Simulation summary

With r²SCAN, we obtain for the point defect Mg$_\text{i}$ in tantalum nitride Ta$_{5}$N$_{6}$ [P6$_{3}$/mcm] a partial charge on magnesium from Bader analysis of 1.73 e, a magnetic moment on the Mg atom of 0 Bohr magnetons, an Ω$_{rel}$ of 4.6 Å³ and a shortest Mg-N interatomic distance of 2.14 Å.
Calculations on a freestanding 1.52-nm-diameter nanowire oriented along the [100] direction of ScAl intermetallic [Pm$\bar{3}$m] (32-atom Al$_{16}$Sc$_{16}$ repeat unit) with r²SCAN (remark: this method missed its lab check on elements' work functions; magnetic here, unlike the bulk, perhaps spuriously) yield a workfunction ϕ of 3.58 eV.
With r2SCAN with half a core hole, we obtain for an O atom (neighbours Ga at 1.83 Å (which has 5 O), Ga at 1.89 Å (5 O), In at 2.24 Å (6 O)) in a-In–Ga–Zn–O with cation ratio In:Ga:Zn = 1:2:1 (melt-quench model no. 8, without defects, 1 eV smearing, energy calibration from the experimental ZnO peak position) (remark: not checked against measurements; a learned potential made the glass) an absolute height of the 1st of 2 peaks in the oxygen K-edge absorption spectrum of 0.85 Mb and a peak absorption cross section at the oxygen K edge (2nd peak out of 2) of 1.21 Mb.
With HSE, we obtain for the W$_\text{Hf}$–C$_\text{O}$ pair in monoclinic hafnia (charge -1, spin 1/2, on the O site with 4 Hf at a mean 2.20 Å, about C1 symmetry, nucleus: Hf with 7 O at 2.04 to 2.27 Å, 3.43 Å from the atom with the most spin) a Voronoi spin population of the atom of 0.003 electrons and a d-projected spin magnetization within the atom's PAW sphere of 0.002 electrons.
With rev-vdW-DF2, we obtain for an ordered monolayer of the alkyne C20H38 (R-C≡CH → RCC* + ½ H2, R = octadecyl) on bare Rh(111) substrate (grafting density 4.02 molecules/nm², 1 per simulation cell) (remark: this kind of calculation missed its lab check; such changes were mostly too negative) a work function shift relative to the uncoated surface of -1.49 eV.
With HSE06 on r2SCAN+rVV10 geometries, we obtain for γ-InSe (R3m) with As on 3.12% of the Se sites (5.3×10²⁰ cm⁻³) (bulk layered crystal, periodic array of neutral dopants, site beside 3 In (in its layer's lower half, along z), at the undoped r2SCAN+rVV10 lattice, site symmetry 3m, no spin-orbit coupling) (remark: not checked against measurements; another form is close in energy, and other methods may prefer it) an E$_{V}$(doped) − E$_{V}$(undoped) with the host cores aligned of 0.204 eV, a retained spectral weight at the valence band maximum (VBM) of 87 %, an As-projected weight of the valence-band edge of 8.9 %, an E$_{C}$(doped) − E$_{C}$(undoped) with the host cores aligned of 0.056 eV, a spectral weight P$_{Km}$(k) of the conduction band edge state of 99 % and an As contribution to the conduction band minimum of 1.2 %.
With DD-PBE0 on HSE06 geometries, we obtain for the P$_\text{Si}$–P$_\text{C}$ pair in 4H-silicon carbide [P6$_{3}$mc] (4H polytype, charge +1, spin 1/2, on the hexagonal site of C and the quasi-cubic site of Si, about Cs symmetry, nucleus: P with 3 Si at 2.15 to 2.17 Å and 1 P at 2.20 Å, part of the defect, 2.2 Å from the atom with the most spin) (remark: this charge is never the stable one) a Voronoi spin population of the atom of 0.082 electrons.
Calculations on the gas-phase ion-pair formation e⁻ + Sc(OEt)3 → Sc(OEt)2⁺ + OEt⁻ + e⁻ with PBE0-D3(BJ)//ωB97X-D3(BJ) (remark: not checked against measurements) yield a thermochemical reaction threshold ΔE(0 K) of 8.78 eV.